Computed values

DFT (r2SCAN) gives Be at the Σ3 (112)[1-10] symmetric tilt grain boundary in bcc Mo (one solute atom per 0.73 nm²) (remark: not checked against measurements) a surface segregation energy from a substitutional site in bulk Mo, solute left at its as-cleaved site (negative if bound) of -0.96 eV.